r2SCAN meta-GGA gives the Mn-F pair (Mn on Cu's site and interstitial F) in CuAl2 in I4/mcm (θ phase structure, 96-site supercell, 3.31 Å apart, sharing 1 host neighbour, F beside 2 Al) (remark: not checked against measurements; the functionals find different magnetic states) a binding energy of the complex (positive if association is favoured) of 0.013 eV.
HSE06+rVV10 on r²SCAN+rVV10 geometries gives one Cr atom on free-standing monolayer 1H-MoS2 with two S vacancies, one in each face and as close as they can be, at 2% biaxial tension (remark: the same calculation in r2SCAN+rVV10 missed its lab check) an E_sheet + E_free atom − E_sheet+atom at the most stable site of 2.99 eV and an energy of the lowest-energy site referenced to the adatom on the pristine sheet of -1.49 eV.
rev-vdW-DF2 on r²SCAN+rVV10 geometries gives lone Cs adatom on a suspended 1H-MoS2 sheet, one layer thick, where the three S columns around one ring are vacant (remark: the same calculation in r2SCAN+rVV10 missed its lab check) an E_sheet + E_free atom − E_sheet+atom at the most stable site of 3.49 eV, an E_TS − E_free atom for penetration through the sheet of 2.65 eV, an energy of the lowest-energy site referenced to the adatom on the pristine sheet of -1.64 eV and an energy change from an adatom on the pristine sheet to the transition state for crossing the sheet of 4.49 eV.
HSE06-D3(BJ) on r²SCAN+rVV10 geometries gives a single H atom on suspended graphene containing a 21.8° pentagon-heptagon tilt grain boundary (remark: barely checked against measurements) a BE at the most stable site (vs. gas-phase atom, positive if bound) of 1.59 eV, an adsorption energy referenced to ½ H2, at the deepest site of 0.67 eV and a deepest-site energy referenced to an adatom on the defect-free sheet of -0.82 eV.
r2SCAN meta-GGA predicts that the defect pair of manganese and off-center fluorine, each replacing one cobalt atom, in Co in Fm-3m (supercell, N_sites = 108) (remark: this method missed its lab check on indium's pairs in Cu and Ag; r2SCAN overstates cobalt's moment; may include binding to the vacancy beside F) has an E_bind for the most energetically favourable geometry found (positive if bound) of 0.188 eV.
RPBE on r²SCAN+rVV10 geometries predicts that one Cd atom on free-standing monolayer 1H-WSe2 with O in place of one Se of the upper face (remark: the same calculation in r2SCAN+rVV10 missed its lab check) has an E_sheet + E_free atom − E_sheet+atom at the most stable site of -0.23 eV, an E_TS − E_free atom for penetration through the sheet of 6.48 eV, an energy of the lowest-energy site referenced to the adatom on the pristine sheet of 0.08 eV and an energy change from an adatom on the pristine sheet to the transition state for crossing the sheet of 6.34 eV.
PBEsol on rescaled r²SCAN geometries predicts that the substitutional-interstitial Ru-N pair (Ru on the Mo site) in Mo in Im-3m (108-site cell, d_pair = 2.17 Å, 4 host neighbors in common, CN(N–Mo) = 5) (remark: not checked against measurements; the interaction reaches far, so further shells and periodic images may matter) has a binding energy of the complex (positive if association is favoured) of -0.132 eV.
HSE06-D3(BJ) on r²SCAN+rVV10 geometries gives one Br atom on free-standing monolayer 1H-MoS2 with O in place of one S of the upper face (remark: barely checked against measurements) a BE at the most stable site (vs. gas-phase atom, positive if bound) of 0.73 eV, an adsorption energy referenced to ½ Br2, at the deepest site of 0.42 eV and a deepest-site energy referenced to an adatom on the defect-free sheet of 0.01 eV.
RPBE on rescaled r²SCAN geometries predicts that the substitutional-interstitial Cu-N pair (Cu on the Ir site) in Ir in Fm-3m (4.25 Å pair in a 108-site cell, 1 host atom common to both first shells, N–Ir coordination number 4) (remark: not checked against measurements) has a binding energy of the complex (positive if association is favoured) of 0.049 eV.
r2SCAN meta-GGA predicts that the C-O pair (both atoms off-center substitutionals on Ni sites) in NiSi in Pnma (MnP-type, 96 sites, relaxed pair distance 2.78 Å, unrelaxed site spacing 2.65 Å, sharing no host nearest neighbours, C neighbours 4 Si + 1 Ni, O neighbours 3 Si) (remark: not checked against measurements; may include binding to the vacancies beside the guests; the interaction reaches far, so further shells and periodic images may matter) has a binding energy of the complex (positive if association is favoured) of 0.728 eV.
HSE06+rVV10 on r²SCAN+rVV10 geometries gives single Ca atom on freestanding 1H-MoTe2 monolayer with one Te vacancy in the top Te layer (remark: the same calculation in r2SCAN+rVV10 missed its lab check) an E_sheet + E_free atom − E_sheet+atom at the most stable site of 4.14 eV, an E_TS − E_free atom for penetration through the sheet of -0.36 eV, an energy of the lowest-energy site referenced to the adatom on the pristine sheet of -2.75 eV and an energy change from an adatom on the pristine sheet to the transition state for crossing the sheet of 1.03 eV.
RPBE on r²SCAN+rVV10 geometries predicts that one Mo atom on free-standing monolayer 1T-PtS2 with two S vacancies, one in each face and as close as they can be (remark: the same calculation in r2SCAN+rVV10 missed its lab check; the empty opening is metastable; at its deepest site the atom has taken the place of one Pt, which it pushed off; a lower state that displaces an atom of the sheet isn't counted) has an E_sheet + E_free atom − E_sheet+atom at the most stable site of 4.10 eV and an energy of the lowest-energy site referenced to the adatom on the pristine sheet of -2.30 eV.
r²SCAN+rVV10 predicts that lone magnesium atom on a free-standing one-layer 1T-SnS2 membrane with one missing S atom in the top face (remark: this method missed its lab check; a lower state that displaces an atom of the sheet isn't counted) has an E_sheet + E_free atom − E_sheet+atom at the most stable site of 3.00 eV, a lowest-energy-site energy with respect to bulk magnesium of -1.19 eV and an energy of the lowest-energy site referenced to the adatom on the pristine sheet of -0.65 eV.
r²SCAN+rVV10 gives one Cl atom on a free-standing trigonal-prismatic (1H) MoS2 monolayer with one missing S in each face at the closest possible spacing (remark: barely checked against measurements) a BE at the most stable site (vs. gas-phase atom, positive if bound) of 3.75 eV, an adsorption energy referenced to ½ Cl2, at the deepest site of -2.46 eV and a deepest-site energy referenced to an adatom on the defect-free sheet of -2.92 eV.
rev-vdW-DF2 on r²SCAN+rVV10 geometries gives a single In adatom on free-standing monolayer h-BN with one B monovacancy under 4% biaxial tensile strain (remark: the same calculation in r2SCAN+rVV10 missed its lab check) an E_sheet + E_free atom − E_sheet+atom at the most stable site of 6.30 eV, an E_TS − E_free atom for penetration through the sheet of -5.94 eV, an energy of the lowest-energy site referenced to the adatom on the pristine sheet of -5.97 eV and an energy change from an adatom on the pristine sheet to the transition state for crossing the sheet of -5.61 eV.
PBEsol on rescaled r²SCAN geometries predicts that the substitutional-interstitial V-O pair (V on the Cu site) in Cu in Fm-3m (108-site cell, d_pair = 3.01 Å, 3 host neighbors in common, CN(O–Cu) = 6) (remark: not checked against measurements) has a binding energy of the complex (positive if association is favoured) of -0.083 eV.
RPBE on rescaled r²SCAN geometries predicts that the Cl-O pair (Cl off-centre on a vacant Ru site and interstitial O) in Ru in P63/mmc (96-site supercell) (remark: not checked against measurements; may include binding to the vacancy beside Cl; the interaction reaches far, so further shells and periodic images may matter) has an E_bind for the most energetically favourable geometry found (positive if bound) of 1.404 eV.
r2SCAN meta-GGA predicts that a pair of C atoms occupying interstitial sites in AlRu in Pm-3m (CsCl prototype, 108-site supercell, pair distance 1.51 Å, 3 common host neighbours, both C coordinated by 2 Al and 4 Ru) (remark: not checked against measurements) has a binding energy of the complex (positive if association is favoured) of -0.384 eV.
rev-vdW-DF2 on r²SCAN+rVV10 geometries predicts that one Cd atom on free-standing pristine monolayer GaS (remark: the same calculation in r2SCAN+rVV10 missed its lab check) has an E_sheet + E_free atom − E_sheet+atom at the most stable site of 0.12 eV and an E_TS − E_free atom for penetration through the sheet of 3.04 eV.
rev-vdW-DF2 on r²SCAN+rVV10 geometries predicts that one Se atom on free-standing graphene with a four-atom hole (one C and its three neighbours) (remark: barely checked against measurements; a lower site may be missing) has a BE at the most stable site (vs. gas-phase atom, positive if bound) of 3.52 eV.
HSE06+rVV10 on r²SCAN+rVV10 geometries predicts that one Ga atom on free-standing monolayer 1H-MoS2 with Re in place of one Mo (remark: the same calculation in r2SCAN+rVV10 missed its lab check) has an E_sheet + E_free atom − E_sheet+atom at the most stable site of 1.83 eV, an E_TS − E_free atom for penetration through the sheet of 2.05 eV, an energy of the lowest-energy site referenced to the adatom on the pristine sheet of -0.32 eV and an energy change from an adatom on the pristine sheet to the transition state for crossing the sheet of 3.56 eV.
r²SCAN+rVV10 predicts that one Si atom on free-standing graphene with a divacancy rebuilt as three pentagons and three heptagons (remark: barely checked against measurements) has a BE at the most stable site (vs. gas-phase atom, positive if bound) of 3.19 eV and a deepest-site energy referenced to an adatom on the defect-free sheet of -2.62 eV.
RPBE on rescaled r²SCAN geometries gives interstitial C paired with interstitial O in Rh in Fm-3m (supercell of 108 sites, d(C–O) = 2.24 Å, 3 host neighbors in common, CN(C–Rh) = 6, CN(O–Rh) = 4) (remark: not checked against measurements; may not be converged with the cell's size) a binding energy of the complex (positive if association is favoured) of -1.307 eV.
r²SCAN+rVV10 gives lone Ta adatom on a suspended 1H-MoS2 sheet, one layer thick, where the three S columns around one ring are vacant (remark: this method missed its lab check; at its deepest site the atom has taken the place of one Mo, which it pushed off) an E_sheet + E_free atom − E_sheet+atom at the most stable site of 8.22 eV, a lowest-energy-site energy with respect to bulk tantalum of 0.09 eV and an energy of the lowest-energy site referenced to the adatom on the pristine sheet of -5.10 eV.
rev-vdW-DF2 on r²SCAN+rVV10 geometries gives one Se atom on free-standing monolayer h-BN with a four-atom hole (one B and its three neighbours) (remark: barely checked against measurements) a BE at the most stable site (vs. gas-phase atom, positive if bound) of 4.19 eV and a deepest-site energy referenced to an adatom on the defect-free sheet of -3.52 eV.
HSE06+rVV10 on r²SCAN+rVV10 geometries predicts that Cs/1H-MoTe2 free-standing monolayer with one Te2 double vacancy, both Te atoms of a column removed (one Cs atom) (remark: the same calculation in r2SCAN+rVV10 missed its lab check) has an E_sheet + E_free atom − E_sheet+atom at the most stable site of 2.91 eV, an E_TS − E_free atom for penetration through the sheet of -1.77 eV, an energy of the lowest-energy site referenced to the adatom on the pristine sheet of -1.12 eV and an energy change from an adatom on the pristine sheet to the transition state for crossing the sheet of 0.02 eV.
HSE06-D3(BJ) on r²SCAN+rVV10 geometries gives one Si atom on free-standing monolayer h-BN with a single B vacancy whose 3 rim atoms are replaced by O (remark: barely checked against measurements) a BE at the most stable site (vs. gas-phase atom, positive if bound) of 0.76 eV and a deepest-site energy referenced to an adatom on the defect-free sheet of 0.02 eV.
r2SCAN meta-GGA gives the defect pair of ruthenium and off-center oxygen, each replacing one nickel atom, in AlNi in Pm-3m (structure type: CsCl, supercell: 108 sites, pair distance: 4.04 Å, site-to-site distance: 2.86 Å, shared host neighbors: none, O coordination: 4 Al + 1 Ni) (remark: not checked against measurements; may include binding to the vacancy beside O) a binding energy of the complex (positive if association is favoured) of -0.020 eV.
HSE06+rVV10 on r²SCAN+rVV10 geometries gives lone strontium atom on a free-standing one-layer 1T-ZrS2 membrane with one missing S atom in the top face (remark: the same calculation in r2SCAN+rVV10 missed its lab check) an E_sheet + E_free atom − E_sheet+atom at the most stable site of 3.48 eV, an E_TS − E_free atom for penetration through the sheet of 0.08 eV, an energy of the lowest-energy site referenced to the adatom on the pristine sheet of 0.26 eV and an energy change from an adatom on the pristine sheet to the transition state for crossing the sheet of 3.81 eV.
RPBE-D3(0) on r²SCAN+rVV10 geometries predicts that one O atom on free-standing monolayer h-BN with a single-ring six-atom nanopore (remark: barely checked against measurements) has a BE at the most stable site (vs. gas-phase atom, positive if bound) of 5.53 eV, an adsorption energy referenced to ½ O2, at the deepest site of -2.64 eV and a deepest-site energy referenced to an adatom on the defect-free sheet of -3.92 eV.
HSE06+rVV10 on r²SCAN+rVV10 geometries gives one Sc atom on free-standing monolayer 1H-MoSe2 with two neighbouring empty Se columns (remark: the same calculation in r2SCAN+rVV10 missed its lab check) an E_sheet + E_free atom − E_sheet+atom at the most stable site of 5.75 eV, an E_TS − E_free atom for penetration through the sheet of -4.70 eV, an energy of the lowest-energy site referenced to the adatom on the pristine sheet of -4.15 eV and an energy change from an adatom on the pristine sheet to the transition state for crossing the sheet of -3.09 eV.
RPBE on r²SCAN+rVV10 geometries predicts that one Hf atom on free-standing monolayer 1H-MoSe2 with O in place of one Se of the upper face (remark: the same calculation in r2SCAN+rVV10 missed its lab check; at its deepest site the atom has taken the place of one Mo, which it pushed off; a lower state that displaces an atom of the sheet isn't counted) has an E_sheet + E_free atom − E_sheet+atom at the most stable site of 3.74 eV and an energy of the lowest-energy site referenced to the adatom on the pristine sheet of -2.27 eV.